* GaAlP2 [P-4m2, #115]: DFT (PBE) crystallographic density Dx 3.155 g cm⁻³, mean NN distance 2.382 Å, a-axis lattice constant 3.896 Å, c lattice constant 5.500 Å, average nearest-neighbor distance at the 4-coordinate P site 2.385 Å
* Cd5Mg3S7Se [R3m, #160]: DFT (PBE) crystallographic density Dx 3.835 g cm⁻³, mean NN distance 2.520 Å, a-axis lattice constant 4.159 Å, c lattice constant 81.38 Å, average nearest-neighbor distance at the 4-coordinate Mg site 2.511 Å